Simulation summary

formula  case  functional  remark  result
zinc-blende ZnS(110), with one H2S for each top Zn, a third of them split into SH and H  reaction S-H* + InMe3 → S-InMe2* + CH4 (first ligand exchange), 1.22 nm² cell  r2SCAN+rVV10  -  zero-point correction to the activation barrier (from the adsorbed state) -0.07 eV; zero-point correction to the transition-state energy (relative to the separated reactants) -0.05 eV; zero-point correction to the adsorption energy before reaction 0.02 eV; zero-point correction to the reaction energy (from the separated reactants to the separated products) 0.05 eV
hydroxylated monoclinic HfO2(-111) surface bearing 2.3 terminal OH and 2.3 bridging OH per nm²  reaction O-H* + GeBr4 → O-GeBr3* + HBr (first ligand exchange), simulation cell of area 1.31 nm²  r2SCAN+rVV10  other bonds change too  zero-point correction to the activation barrier (from an intermediate) -0.11 eV; zero-point correction to the transition-state energy (relative to the separated reactants) 0.02 eV; zero-point correction to the adsorption energy before reaction 0.02 eV; zero-point correction to the reaction energy (from the separated reactants to the separated products) -0.12 eV
ZnF2(110)  ligand transfer F* + SiBr4 → Br* + SiFBr3, which hands Br to a top Zn atom (originally bonded to 5 F), 1.65 nm² cell  r2SCAN+rVV10  -  zero-point correction to the activation barrier (from the adsorbed state) -0.02 eV; zero-point correction to the transition-state energy (relative to the separated reactants) -0.01 eV; zero-point correction to the adsorption energy before reaction 0.01 eV; zero-point correction to the reaction energy (from the separated reactants to the separated products) 0.01 eV
β-phase Si3N4(0001) at coverages of 6.0 NH2 nm⁻² and 6.0 NH nm⁻²  reaction Ga-N-H* + TaCl5 → Ga-N-TaCl4* + HCl (next cycle's ligand exchange; following N-H* + GaMe3 → N-GaMe2* + CH4 and then N-GaMe2* + NH3 → N-GaMe(NH2)* + CH4 and then N-GaMe(NH2)* + NH3 → N-Ga(NH2)2* + CH4; the grafted Ga is bonded to one N and one NH2 of the surface), simulation cell of area 1.50 nm²  r2SCAN+rVV10  -  zero-point correction to the activation barrier (from an intermediate) -0.15 eV; zero-point correction to the transition-state energy (relative to the separated reactants) -0.12 eV; zero-point correction to the adsorption energy before reaction 0.07 eV; zero-point correction to the reaction energy (from the separated reactants to the separated products) -0.14 eV
adsorbate-free rutile SnO2(110)  etch step *OH + *OH → *O + H2O(g) (H2O forming from OH and a neighbouring OH; once the site has reacted with 2 HF), in-plane cell area of 1.29 nm²  r2SCAN+rVV10  sensitive to the slab's thickness; the initial surface may have a lower form  zero-point correction to the activation barrier -0.14 eV; zero-point correction to the reaction energy (to the separated products) -0.14 eV
hydroxylated α-Al2O3(0001) surface (15.3 bridging OH nm⁻²)  reaction O-Co(C5H5)* + H2O → O-Co(OH)* + CpH (co-reactant's ligand exchange; following O-H* + CoCp2 → O-Co(C5H5)* + CpH; the grafted Co is bonded to one O and two OH of the surface), surface supercell of 1.37 nm²  r2SCAN+rVV10  the reference surface isn't in its lowest form; the reference surface relaxed to a lower form; the surface rearranged as it relaxed  zero-point correction to the activation barrier (from the adsorbed state) -0.11 eV; zero-point correction to the transition-state energy (relative to the separated reactants) -0.02 eV; zero-point correction to the adsorption energy before reaction 0.09 eV; zero-point correction to the reaction energy (from the separated reactants to the separated products) 0.02 eV
clean Ge(001)-(2×1)  reaction H2O(g) → OH* + H* (dissociative adsorption; OH goes to the Sn atom and H to the Ge atom) at neighbouring atoms of two dimers in one row (bare Ge and bare Sn), surface supercell of 2.56 nm²  r2SCAN+rVV10  -  zero-point correction to the activation barrier (from the adsorbed state) -0.17 eV; zero-point correction to the transition-state energy (relative to the separated reactants) -0.08 eV; zero-point correction to the adsorption energy before reaction 0.09 eV; zero-point correction to the reaction energy (from the separated reactants to the product) -0.03 eV
α-cristobalite SiO2(101) with 4.9 single silanols per nm²  reaction O-WCl4* + BH3 → O-WHCl3* + BH2Cl (ligand swap with a co-reactant; following O-H* + WCl5 → O-WCl4* + HCl; the grafted W is bonded to one O and one OH of the surface), 1.63 nm² cell  r2SCAN+rVV10  -  zero-point correction to the activation barrier (from the adsorbed state) -0.08 eV; zero-point correction to the transition-state energy (relative to the separated reactants) 0.04 eV; zero-point correction to the adsorption energy before reaction 0.12 eV; zero-point correction to the reaction energy (from the separated reactants to the separated products) 0.00 eV
Ge(100)-(2×1), with one OH and one H on each dimer, and every OH on the same side of the row  reaction O-H* + ZnEt2 → O-ZnEt* + C2H6 (first ligand exchange), 1.28 nm² cell  r2SCAN+rVV10  -  zero-point correction to the activation barrier (from the adsorbed state) -0.10 eV; zero-point correction to the transition-state energy (relative to the separated reactants) -0.09 eV; zero-point correction to the adsorption energy before reaction 0.01 eV; zero-point correction to the reaction energy (from the separated reactants to the separated products) 0.02 eV
NH2/OH/NH-terminated a-Si2N2O (1.7, 3.4 and 3.4 groups/nm², respectively)  etch step (*NH)2(*O)SiF + HF(g) + H2O(g) → (*NH)(*O)SiF2 + *NH2 + H2O(g) (HF breaking the Si-N back bond, with H2O as the proton's relay), initial-state bond distances at the Si site: 1.59 Å to F, 1.64 Å to O, 1.69 and 1.71 Å to N, with the 1.71 Å bond breaking, surface cell of 1.18 nm²  r2SCAN+rVV10  a proton is already shared or passed in the adsorbed state; one patch of a glass that a learned potential made; one site of one small amorphous model; the surface is metastable, as it has a lower form  zero-point correction to the activation barrier (from the adsorbed state) 0.02 eV; zero-point correction to the co-adsorption energy of both molecules before reaction 0.16 eV
OH-covered a-Ta2O5 with 4.7 OH nm⁻²  reaction O-H* + O-HfCl3* → (O)2HfCl2* + HCl (later ligand exchange; following O-H* + HfCl4 → O-HfCl3* + HCl; the grafted Hf is bonded to two O and one OH of the surface), surface supercell of 1.27 nm²  r2SCAN+rVV10  one patch of a glass that a learned potential made  zero-point correction to the activation barrier -0.12 eV
HfF4 in the amorphous phase  ligand transfer F* + Zn(CH3)2 → CH3* + ZnF(CH3), which hands CH3 to a top Hf atom (originally bonded to 6 F), cell area 1.39 nm²  r2SCAN+rVV10  one site of one small amorphous model  zero-point correction to the activation barrier (from the start of the path) -0.02 eV; zero-point correction to the transition-state energy (relative to the separated reactants) 0.05 eV; zero-point correction to the adsorption energy before reaction 0.06 eV; zero-point correction to the reaction energy (from the separated reactants to the separated products) -0.02 eV